{"formula": "dimolybdenum carbide (Mo₂C)", "sg": "Pbcn", "case": "V_C–Cl complex, Cl coordination: 6 Mo, incl. E_f(V_C) vs. elemental C, Cl source: Cl₂ gas", "xc": "RPBE on rescaled r²SCAN geometries", "remark": "not checked against measurements", "heat of solution without zero-point correction [eV]": 4.81, "impurity solution energy after r2SCAN zero-point correction [eV]": 4.86}
{"formula": "niobium disilicide (NbSi₂)", "sg": "P6₂22", "case": "tin-for-silicon substitution, chemical-potential range limited by precipitation of the pure elements or by vacancies forming spontaneously, without other compounds as competing phases", "xc": "PBEsol on r²SCAN geometries", "remark": "not checked against measurements", "solution energy of Sn under Nb-rich conditions, relative to bulk Sn [eV]": 0.59, "solution energy of Sn under Si-rich conditions, relative to bulk Sn [eV]": 1.57}
{"formula": "ruthenium aluminide (RuAl)", "sg": "Pm3̄m", "case": "antimony-for-aluminum substitution", "xc": "optB86b-vdW on r²SCAN geometries", "remark": "not checked against measurements", "Sb impurity formation energy, referenced to bulk Sb and bulk Al [eV]": 1.06}
{"formula": "non-crystalline LaAlO₃", "case": "one N2 molecule, lowest-energy solute site in one amorphous cell, centred 1.9 Å from the nearest atom of the solute-free host, minimum solute–host separation r(N–O) = 2.63 Å", "xc": "r²SCAN+rVV10", "remark": "not checked against measurements; a learned potential made the glass; bonds of the glass change", "solution energy E_sol (gas-phase reference, negative = bound) [eV]": 0.60, "change in zero-point energy on dissolution [eV]": 0.06}
{"formula": "trinickel silicide (Ni₃Si)", "sg": "Pm3̄m", "case": "sulfur interstitial defect, lowest-energy site, S coordinated by 6 Ni and 2 Si, S from H₂S with H₂ as by-product", "xc": "r²SCAN+rVV10 on rescaled r²SCAN geometries", "remark": "not checked against measurements; the small cell strains the interstitial, raising its energy", "heat of solution without zero-point correction [eV]": 4.35, "impurity solution energy after r2SCAN zero-point correction [eV]": 4.28}
{"formula": "tungsten mononitride (WN)", "sg": "Pm3̄m", "case": "yttrium interstitial defect", "xc": "r²SCAN", "remark": "not checked against measurements", "solution energy of Y relative to bulk Y [eV]": 0.70}
{"formula": "iridium monosilicide (IrSi)", "sg": "Pnma", "case": "lithium interstitial defect", "xc": "RPBE on r²SCAN geometries", "remark": "not checked against measurements", "solution energy of Li relative to bulk Li [eV]": 0.50}
{"formula": "single interstitial Zn atom in a-GeO₂", "case": "total charge +2, E_F halfway between the band edges, sample mean over cells with the metal at each cell's lowest-energy site", "xc": "PBEsol on r²SCAN geometries", "remark": "not checked against measurements; a learned potential made the glass", "solution energy referenced to bulk Zn [eV]": -0.66, "E_sol (ref. free Zn atom) [eV]": -2.24}
{"formula": "Os-Al compound OsAl", "sg": "Pm3̄m", "case": "tungsten-for-aluminum substitution, chemical-potential range limited by precipitation of the pure elements or by vacancies forming spontaneously, without other compounds as competing phases", "xc": "optB86b-vdW on r²SCAN geometries", "remark": "not checked against measurements", "solution energy of W under Os-rich conditions, relative to bulk W [eV]": -0.54, "solution energy of W under Al-rich conditions, relative to bulk W [eV]": 0.20}
{"formula": "dinickel silicide (Ni₂Si)", "sg": "Pnma", "case": "copper-for-silicon substitution, chemical-potential range limited by precipitation of the pure elements or by vacancies forming spontaneously, without other compounds as competing phases", "xc": "PBEsol on r²SCAN geometries", "remark": "not checked against measurements", "solution energy of Cu under Ni-rich conditions, relative to bulk Cu [eV]": -0.31, "solution energy of Cu under Si-rich conditions, relative to bulk Cu [eV]": 1.56}
{"formula": "single interstitial Ru atom in a-As₂Se₃", "case": "total charge +2, E_F halfway between the band edges, sample mean over cells with the metal at each cell's lowest-energy site", "xc": "DD-PBE0 on r²SCAN geometries", "remark": "not checked against measurements; a learned potential made the glass; the guest binds to a flaw of the glass in some cells", "E_sol (ref. free Ru atom) [eV]": -5.49}
{"formula": "Ta", "sg": "Im-3m", "case": "interstitial Zn", "xc": "optB86b-vdW on r²SCAN geometries", "remark": "not checked against measurements", "solution energy of Zn relative to bulk Zn [eV]": 4.05}
{"formula": "single interstitial Sb atom in a-La₂O₃", "case": "charge 0 e, most stable site in each amorphous cell, cell-averaged", "xc": "r²SCAN", "remark": "not checked against measurements; a learned potential made the glass; the glass settled further in some cells", "solution energy referenced to bulk Sb [eV]": 0.75, "E_sol (ref. free Sb atom) [eV]": -1.79}
{"formula": "extra W atom in hydrogenated amorphous silicon carbide (SiC:H) with 42% H", "case": "charge 0 e, most stable site in each amorphous cell, cell-averaged", "xc": "r²SCAN", "remark": "not checked against measurements; the glass is a bond-switching model", "solution energy referenced to bulk W [eV]": 3.14, "E_sol (ref. free W atom) [eV]": -4.78}
{"formula": "osmium (Os)", "sg": "P6₃/mmc", "case": "sodium on a lattice site", "xc": "RPBE on r²SCAN geometries", "remark": "not checked against measurements", "solution energy of Na relative to bulk Na [eV]": 3.73}
{"formula": "HfC", "sg": "Fm-3m", "case": "interstitial Ge", "xc": "RPBE on r²SCAN geometries", "remark": "not checked against measurements; it pushes an atom of C off its site", "solution energy of Ge relative to bulk Ge [eV]": 6.56}